1. Ca-Pd-Zn compound CaPdZn11 in P-1, Al substitutional on Zn (next to 1 Ca, 1 Pd and 12 Zn), 1 in every 22 substituted: r²SCAN DOS within ~0.4 eV of E_F 0.302 states/eV per atom
2. HfCu4Al in F-43m, Ni substituting for Cu, 1 in 16: r²SCAN DOS within ~0.4 eV of E_F 0.368 states/eV per atom
3. Ca-Mg-Zn compound CaMg6Zn6 in P6/mmm: AM05 DOS within ~0.4 eV of E_F 0.318 states/eV per atom
4. BaBi4O6Cl2 in I4/mmm, neutral O vacancy (next to 4 Bi), 26-atom cell: r²SCAN DOS within ~0.4 eV of E_F 0.133 states/eV per atom
5. Ta2Ge (tantalum germanide) in I4/mcm: rVV10 DOS within ~0.4 eV of E_F 0.623 states/eV per atom
6. CaAu6Ge2 in P4/mmm, neutral Au vacancy (12-fold site), 36-atom cell: r²SCAN DOS within ~0.4 eV of E_F 0.288 states/eV per atom
7. Sc-Ru-Ir-Al compound Sc3Ru2IrAl3 in P-62m, neutral Ru vacancy, 27-atom simulation cell: r²SCAN DOS within ~0.4 eV of E_F 0.628 states/eV per atom
8. Sr-Ca-Ga compound SrCa2Ga2 in I4/mmm, Ta substitutional on Sr, 1 in every 5 substituted: r2SCAN+SOC DOS within ~0.4 eV of E_F 0.695 states/eV per atom
9. Pd-Cu-Al compound Pd2CuAl4 in P4/mmm, Cd substitutional on Al, 1 in every 16 substituted: HSE06 DOS within ~0.4 eV of E_F 0.263 states/eV per atom
10. NiAs-type PtSn in P6_3/mmc: LDA DOS within ~0.4 eV of E_F 0.344 states/eV per atom
11. GaB2As2Sb in Cm: HSE12s DOS within ~0.4 eV of E_F 0.049 states/eV per atom
12. MgNiSi3 (magnesium nickel silicide) in I4mm, neutral Si-on-Mg antisite, 25-atom simulation cell: r2SCAN-L DOS within ~0.4 eV of E_F 0.288 states/eV per atom
13. Nb3WSe8 in Cm: HISS DOS within ~0.4 eV of E_F 0.388 states/eV per atom
14. KReF6 in Fm-3m: TM DOS within ~0.4 eV of E_F 0.524 states/eV per atom, spin polarization near the Fermi level 100 %, largest atomic spin magnetic moment 1.607 μ_B
15. Pt2Se3Te in P2/m: optB86b-vdW DOS within ~0.4 eV of E_F 0.309 states/eV per atom
16. MgIr2Sn2 in Pmmn, neutral Ir vacancy (8-fold site), 30-atom cell: GGA-PBEsol DOS within ~0.4 eV of E_F 0.384 states/eV per atom
17. Nb-W-Mo compound NbW4Mo in C2/m: r2SCAN+D3(BJ)-ATM DOS within ~0.4 eV of E_F 0.417 states/eV per atom
18. MnCo6P4 (manganese cobalt phosphide) in P-6m2: GGA-PBEsol DOS within ~0.4 eV of E_F 0.619 states/eV per atom, spin polarization near the Fermi level -27.89 %, modulus of rigidity (Hill average) 107.3 GPa, VRH Young's modulus 280.5 GPa, c11 395.8 GPa, c12 167.7 GPa
19. SnSi3C2Ge2 in Pm, Nb substituting for Sn (site 1 of 2), 1 in 4: HSE06 DOS within ~0.4 eV of E_F 0.143 states/eV per atom
20. ZrSn3S7Te in P3m1, neutral Sn vacancy (site 1 of 3), 36-atom simulation cell: rVV10 DOS within ~0.4 eV of E_F 0.111 states/eV per atom
21. Sr-Mg-Zn compound Sr2MgZn in P4/mmm, Li substitutional on Zn, 25% Li doping: HISS DOS within ~0.4 eV of E_F 0.739 states/eV per atom
22. Ru-Ir-Co compound RuIr2Co in I-4m2: v2-sregTM DOS within ~0.4 eV of E_F 1.245 states/eV per atom
23. SrAuP (strontium gold phosphide) in I-4m2, neutral O interstitial, 30-atom simulation cell: HSE06 DOS within ~0.4 eV of E_F 0.078 states/eV per atom
24. ZrTa3C4 in Pmmm, Ti substituting for Zr, 1 in 4: GGA-PBEsol DOS within ~0.4 eV of E_F 0.320 states/eV per atom